orthorhombic hafnium oxide (HfO₂) (Pca2₁, no. 29), As atom occupying an O lattice site (AsO), on the 4a site with 3 Hf + 1 O neighbours at a mean 2.21 Å
functional: HSE06
distance from the As atom to its nearest neighbour, O (charge +5): 1.77 Å
displacement of the As atom from the lattice site (charge +5): 1.30 Å
distance from the As atom to its nearest neighbour, O (charge +3): 1.81 Å
displacement of the As atom from the lattice site (charge +3): 0.99 Å
distance from the As atom to its nearest neighbour, O (charge +1): 1.98 Å
displacement of the As atom from the lattice site (charge +1): 0.18 Å

gas-phase DEA reaction MoFCl₂ + e⁻ → MoFCl⁻ + Cl
functional: PBE0-D3(BJ)//ωB97X-D3(BJ)
remark: not checked against measurements
thermochemical threshold energy at 0 K: 2.14 eV

pristine (001) facet of C54-type TiSi₂, surface Ti atom (bonded to 2 H and 8 Si, and to C of the adsorbate; level with the adsorbate-free surface's top heavy atom) beside reacted Sn(NMe2)4 (split into C2H6NSn (on Si and Ti), 2 × C2H6N (on Ti) and C2H6N (on Si)), coverage 0.64 per nm²
functional: PBEsol ΔSCF on r2SCAN+rVV10 geometries
remark: its lab check passed, but had no case like this; the thin slab distorts; the surface is metastable, as it has a lower form; other products may be lower
core-level Ti 2p3/2 binding-energy shift (relative to the substrate's own line): 0.47 eV

pre-reaction complex of the gas-phase protolysis RhF₆ + N₂H₄ → Rh(NH₂NH)F₅ + HF, quartet
functional: PW6B95-D3(BJ)//ωB97X-D3(BJ)
remark: not checked against measurements
enthalpy at 298 K relative to the separated reactants: -324.0 kJ/mol

clean W(110), ordered monolayer of the phosphonic acid C6H7O3P (R-PO(OH)2 → RPO3H* + ½ H2, R = phenyl), 4.04 molecules per nm², 2 per cell
functional: rev-vdW-DF2
remark: this kind of calculation missed its lab check; such tilts were far too large
mean tilt of the tails from the surface normal: 5 degrees

wurtzite AlN with In on 8.33% of the cation sites, with the dopants filling whole columns along c, stress-free, Al44In4N48 cell, uniform polarization reversal through the layered hexagonal structure
functional: PBEsol
remark: not checked against measurements
switching barrier: 254.4 meV per formula unit
energy of the reversed state relative to the start, with the dopants left in place: 0.0 meV per formula unit
spontaneous polarization (half the charge switched along c): 131.8 μC/cm²

TiN(001)/a-HfO₂/TiN(001) stack, Ti atom (bonded to 4 N at 2.00 to 2.12 Å and 1 O at 2.17 Å; 2.3 Å from the defect's centre; in the electrode's outer plane) at an N vacancy (in the electrode's outer plane) in a stack
functional: LAK ΔSCF on r2SCAN geometries
remark: atoms' shifts narrowly missed their lab check; one small model of the interface; the stack has a lower, rebuilt form
core-level Ti 2p binding-energy shift (relative to the same atom without the defect): -0.22 eV

extra Cu atom in methyl-doped organosilicate glass (SiCOH) at one CH3 to three Si, mean over cells' lowest sites
functional: r2SCAN+rVV10 on r2SCAN geometries
remark: not checked against measurements; the glass is a bond-switching model; inside a band
transition level above valence band (+2/+1): -0.02 eV

gallium nitride (GaN), F–Ge complex (FN–GeGa), charge +1
functional: r²SCAN
Bader charge of N (mean over 4 atoms 3.2 Å from the defect's centre): -1.60 e
Bader charge of N (mean over 2 atoms 3.5 Å from the defect's centre): -1.61 e
Bader charge of N (mean over 2 atoms 3.7 Å from the defect's centre): -1.59 e
Bader charge of Ga (mean over 3 atoms 4.2 Å from the defect's centre): 1.63 e

reaction Cu(dmap)2* → Cu(CH3N(CH3)CH2C(CH3)O)(dmap)* + H* on Al-terminated θ-CuAl2(001) precovered with 15.9 Al per nm², 1.83 nm² cell, dmap: 1-dimethylamino-2-propoxide
functional: RPBE//rev-vdW-DF2
remark: an adsorbed state may be short-lived
activation barrier from the adsorbed reactant: 1.53 eV

zinc blende AlN with Mg on 2.08% of the cation sites and O on 2.08% of the anion sites, stress-free, one quasi-random Al47MgN47O cell
functional: r2SCAN+rVV10
remark: not checked against measurements
lattice constant a: 4.370 Å

Pca2_1 HfO₂:(La,Gd) with 6.25% La and 6.25% Gd on the cation sublattice and 3.12% charge-compensating V_O on the O sublattice, stress-free, one quasi-random Hf28La2Gd2O62 cell
functional: r2SCAN+rVV10
remark: not checked against measurements
Hill bulk modulus: 216 GPa
Hill shear modulus: 90 GPa